Calculated properties

| Crystal | Symmetry | System | Theory | Remark | Result |
|---|---|---|---|---|---|
| orthorhombic Co2 Cr1(010) | No. 63 | 12.8 Å slab | DFT-r2SCAN | doubtful | mean distance to the nearest neighbour 2.427 Å; distance between the film's outermost nuclei 11.62 Å; shortest distance between two atoms 2.420 Å |
| hexagonal Cr1 Nb1 P1(101̄0) | No. 189 | 22.1 Å slab | DFT-PBEsol | - | mean distance to the nearest neighbour 2.406 Å; distance between the film's outermost nuclei 20.68 Å; shortest distance between two atoms 2.270 Å |
| monoclinic Ag2 Ca1 F8 Zn1(010) | No. 12 | 6.9 Å slab | DFT-r2SCAN | - | mean distance to the nearest neighbour 2.049 Å; distance between the film's outermost nuclei 6.153 Å; shortest distance between two atoms 1.938 Å |
| tetragonal Cu3 Ni4(100) | No. 139 | 4.9 Å slab | DFT-r2SCAN | - | mean distance to the nearest neighbour 2.386 Å; distance between the film's outermost nuclei 3.703 Å; shortest distance between two atoms 2.333 Å |
| tetragonal Au2 Ga1 La1 Sn1(100) | No. 129 | 4.5 Å slab | DFT-r2SCAN | - | mean distance to the nearest neighbour 2.711 Å; distance between the film's outermost nuclei 3.175 Å; shortest distance between two atoms 2.534 Å |
| tetragonal Ag1 Se5 Sn4(110) | No. 87 | 6.5 Å slab | DFT-r2SCAN | - | mean distance to the nearest neighbour 2.686 Å; distance between the film's outermost nuclei 4.899 Å; shortest distance between two atoms 2.574 Å |
| tetragonal Ga2 Ni1 Rh3(110) | No. 123 | 8.4 Å slab | DFT-r2SCAN | - | mean distance to the nearest neighbour 2.520 Å; distance between the film's outermost nuclei 6.638 Å; shortest distance between two atoms 2.475 Å |
| rhombohedral Mg1 Pb3 S2 Se2(112̄0) | No. 160 | 10.3 Å slab | DFT-PBEsol | - | mean distance to the nearest neighbour 2.698 Å; distance between the film's outermost nuclei 8.758 Å; shortest distance between two atoms 2.481 Å |
| SnGe4Te5 | Cm | (010) surface, 8.4 Å film | DFT-PBEsol | - | mean distance to the nearest neighbour 2.797 Å; distance between the film's outermost nuclei 6.671 Å; shortest distance between two atoms 2.771 Å |
| WMoC | P-3m1 | (10-10) surface, 7.9 Å film | DFT-r2SCAN | - | mean distance to the nearest neighbour 2.079 Å; distance between the film's outermost nuclei 6.438 Å; shortest distance between two atoms 2.021 Å |
| monoclinic Hf2 N6 Sc3 Zr1(010) | No. 12 | 14.3 Å slab | DFT-r2SCAN | - | mean distance to the nearest neighbour 2.188 Å; distance between the film's outermost nuclei 12.60 Å; shortest distance between two atoms 2.118 Å |
| MgHgZn2Te4 | P3m1 | (11-20) surface, 8.8 Å film | DFT-HSE06 | - | mean distance to the nearest neighbour 2.657 Å; distance between the film's outermost nuclei 7.421 Å; shortest distance between two atoms 2.583 Å |
| SrCaGa2 | Amm2 | (010) surface, 4.1 Å film | DFT-PBEsol | - | mean distance to the nearest neighbour 2.800 Å; distance between the film's outermost nuclei 2.905 Å; shortest distance between two atoms 2.546 Å |
| orthorhombic Mg2 Ra1 S3(010) | No. 71 | 10.4 Å slab | DFT-HSE06 | - | mean distance to the nearest neighbour 2.598 Å; distance between the film's outermost nuclei 8.114 Å; shortest distance between two atoms 2.416 Å |
| hexagonal Co3 Ni3 Pt1(0001) | No. 176 | 6.1 Å slab | DFT-r2SCAN | - | mean distance to the nearest neighbour 2.459 Å; distance between the film's outermost nuclei 4.293 Å; shortest distance between two atoms 2.431 Å |
| monoclinic F6 Sr1 Te1(100) | No. 12 | 13.4 Å slab | DFT-PBEsol | - | mean distance to the nearest neighbour 2.101 Å; distance between the film's outermost nuclei 12.69 Å; shortest distance between two atoms 1.906 Å |
| L12 FePd₃(311) | - | 3.5 Å slab | DFT-r2SCAN | - | mean distance to the nearest neighbour 2.509 Å; distance between the film's outermost nuclei 2.431 Å; shortest distance between two atoms 2.453 Å |
| Ge6SiC | R3m | (11-20) surface, 9.5 Å film | DFT-r2SCAN | - | mean distance to the nearest neighbour 2.232 Å; distance between the film's outermost nuclei 8.881 Å; shortest distance between two atoms 1.781 Å |
| trigonal Hf1 P2 Pd2(112̄0) | No. 164 | 5.8 Å slab | DFT-r2SCAN | - | mean distance to the nearest neighbour 2.385 Å; distance between the film's outermost nuclei 4.053 Å; shortest distance between two atoms 2.290 Å |
| orthorhombic ErCrO₃(100) | - | 5.5 Å slab | DFT-PBEsol | - | mean distance to the nearest neighbour 1.932 Å; distance between the film's outermost nuclei 4.613 Å; shortest distance between two atoms 1.830 Å |
| ilmenite SnTiO₃ | - | nanosheet, 2-layer slab | r2SCAN+rVV10 | - | mean distance to the nearest neighbour 1.965 Å; height between the outermost atoms 11.26 Å; mean spacing of the layers 6.865 Å |
| rhombohedral Cr1 Fr1 Se2(112̄0) | No. 166 | 5.8 Å slab | DFT-r2SCAN | - | mean distance to the nearest neighbour 2.786 Å; distance between the film's outermost nuclei 5.424 Å; shortest distance between two atoms 2.433 Å |
| hexagonal Al3 Ru1 Ta2(101̄0) | No. 194 | 8.8 Å slab | DFT-r2SCAN | - | mean distance to the nearest neighbour 2.610 Å; distance between the film's outermost nuclei 7.718 Å; shortest distance between two atoms 2.466 Å |
| K2Se5 | C2/m | (010) surface, 12.4 Å film | DFT-HSE06 | - | mean distance to the nearest neighbour 2.631 Å; distance between the film's outermost nuclei 12.22 Å; shortest distance between two atoms 2.327 Å |